DFT results

r²SCAN predicts that MgAl11 in P6/mmm has a shear modulus of 26.3 GPa, a Young's modulus of 71.0 GPa, a Poisson ratio of 0.35, a density of 2.64 g/cm³, a hydrostatic bulk modulus of 79.1 GPa and a universal anisotropy index of 1.2.
r²SCAN gives PtSnGe in No. 216 a shear modulus of 19.2 GPa, a Young's modulus of 54.7 GPa, a Poisson ratio of 0.42, a density of 10.4 g/cm³, a hydrostatic bulk modulus of 116 GPa and a universal anisotropy index of 0.12.
r2SCAN+rVV10 gives C$_6$H$_8$MnN$_{10}$O$_2$ in No. 41 a shear modulus of 14.0 GPa, a Young's modulus of 36.6 GPa, a Poisson ratio of 0.31, a density of 2.01 g/cm³, a hydrostatic bulk modulus of 30.9 GPa and a universal anisotropy index of 3.6.
r²SCAN gives SrCaRu2O6 in Pmc21 a shear modulus of 81.8 GPa, a Young's modulus of 215 GPa, a Poisson ratio of 0.31, a density of 6.01 g/cm³, a hydrostatic bulk modulus of 191 GPa and a universal anisotropy index of 0.30.
r²SCAN predicts that Y$_4$HfAs$_5$ in No. 87 has a shear modulus of 63.1 GPa, a Young's modulus of 154 GPa, a Poisson ratio of 0.22, a density of 6.44 g/cm³, a hydrostatic bulk modulus of 91.2 GPa and a universal anisotropy index of 0.55.
r2SCAN+rVV10 predicts that Sr$_3$Ca$_5$Te$_8$ in No. 166 has a shear modulus of 25.6 GPa, a Young's modulus of 63.1 GPa, a Poisson ratio of 0.23, a density of 4.55 g/cm³, a hydrostatic bulk modulus of 39.7 GPa and a universal anisotropy index of 0.71.
r2SCAN+U predicts that VB$_4$O$_7$ in No. 63 has a shear modulus of 131 GPa, a Young's modulus of 329 GPa, a Poisson ratio of 0.25, a density of 3.68 g/cm³, a hydrostatic bulk modulus of 214 GPa and a universal anisotropy index of 0.36.
r²SCAN predicts that ZrAgZnIn in No. 47 has a shear modulus of 38.2 GPa, a Young's modulus of 102 GPa, a Poisson ratio of 0.33, a density of 8.25 g/cm³, a hydrostatic bulk modulus of 99.2 GPa and a universal anisotropy index of 3.1.
r²SCAN gives Ca$_2$Ag$_3$InSn$_4$ in No. 115 a shear modulus of 22.3 GPa, a Young's modulus of 59.4 GPa, a Poisson ratio of 0.33, a density of 6.58 g/cm³, a hydrostatic bulk modulus of 58.2 GPa and a universal anisotropy index of 0.38.
r²SCAN predicts that HfNiCu$_4$ in No. 216 has a shear modulus of 66.0 GPa, a Young's modulus of 176 GPa, a Poisson ratio of 0.33, a density of 10.6 g/cm³, a hydrostatic bulk modulus of 172 GPa and a universal anisotropy index of 0.00.
r²SCAN predicts that HfNb$_8$ in No. 12 has a shear modulus of 24.2 GPa, a Young's modulus of 69.3 GPa, a Poisson ratio of 0.43, a density of 9.22 g/cm³, a hydrostatic bulk modulus of 163 GPa and a universal anisotropy index of 4.0.
r2SCAN+U gives ZnCr2TiO6 in R3 a shear modulus of 93.7 GPa, a Young's modulus of 245 GPa, a Poisson ratio of 0.31, a density of 5.19 g/cm³, a hydrostatic bulk modulus of 211 GPa and a universal anisotropy index of 0.05.
r2SCAN+rVV10 gives Sr$_2$InBi$_4$ in No. 139 a shear modulus of 20.8 GPa, a Young's modulus of 53.4 GPa, a Poisson ratio of 0.28, a density of 7.88 g/cm³, a hydrostatic bulk modulus of 40.5 GPa and a universal anisotropy index of 0.47.
r²SCAN gives PdSbTe in P213 a shear modulus of 35.7 GPa, a Young's modulus of 94.0 GPa, a Poisson ratio of 0.32, a density of 8.18 g/cm³, a hydrostatic bulk modulus of 85.4 GPa and a universal anisotropy index of 0.18.
r²SCAN gives SrCoRhSi$_2$ in No. 119 a shear modulus of 67.6 GPa, a Young's modulus of 160 GPa, a Poisson ratio of 0.18, a density of 5.87 g/cm³, a hydrostatic bulk modulus of 70.8 GPa and a universal anisotropy index of 1.6.
r²SCAN predicts that SrAuSn$_3$ in No. 107 has a shear modulus of 10.6 GPa, a Young's modulus of 30.0 GPa, a Poisson ratio of 0.41, a density of 7.66 g/cm³, a hydrostatic bulk modulus of 57.4 GPa and a universal anisotropy index of 1.9.
r²SCAN predicts that Hf$_3$Mn$_2$Pd in No. 123 has a shear modulus of 77.3 GPa, a Young's modulus of 202 GPa, a Poisson ratio of 0.30, a density of 12.7 g/cm³, a hydrostatic bulk modulus of 171 GPa and a universal anisotropy index of 0.41.
r²SCAN predicts that Sc$_8$C$_4$N in No. 166 has a shear modulus of 72.8 GPa, a Young's modulus of 179 GPa, a Poisson ratio of 0.23, a density of 3.40 g/cm³, a hydrostatic bulk modulus of 110 GPa and a universal anisotropy index of 0.42.
r²SCAN predicts that CsHf$_2$(AsO$_4$)$_3$ in No. 167 has a shear modulus of 44.6 GPa, a Young's modulus of 115 GPa, a Poisson ratio of 0.30, a density of 5.15 g/cm³, a hydrostatic bulk modulus of 88.4 GPa and a universal anisotropy index of 1.4.
r2SCAN+rVV10 predicts that AuSO4 in P-1 has a shear modulus of 11.5 GPa, a Young's modulus of 30.2 GPa, a Poisson ratio of 0.31, a density of 5.74 g/cm³, a hydrostatic bulk modulus of 21.7 GPa and a universal anisotropy index of 8.3.
r2SCAN+rVV10 predicts that monoclinic Ag₂HgSnTe₂S₂ in C2 has a shear modulus of 12.9 GPa, a Young's modulus of 35.1 GPa, a Poisson ratio of 0.36, a density of 6.29 g/cm³, a hydrostatic bulk modulus of 43.2 GPa and a universal anisotropy index of 1.3.
r²SCAN gives Y$_6$C$_2$S in No. 12 a shear modulus of 34.8 GPa, a Young's modulus of 88.5 GPa, a Poisson ratio of 0.27, a density of 4.51 g/cm³, a hydrostatic bulk modulus of 63.9 GPa and a universal anisotropy index of 1.5.
r²SCAN predicts that Zr$_3$TiFe$_8$ in No. 160 has a shear modulus of 85.3 GPa, a Young's modulus of 212 GPa, a Poisson ratio of 0.24, a density of 7.32 g/cm³, a hydrostatic bulk modulus of 138 GPa and a universal anisotropy index of 0.11.
r²SCAN predicts that La$_2$RhAl in No. 38 has a shear modulus of 15.5 GPa, a Young's modulus of 42.5 GPa, a Poisson ratio of 0.37, a density of 6.47 g/cm³, a hydrostatic bulk modulus of 53.8 GPa and a universal anisotropy index of 1.0.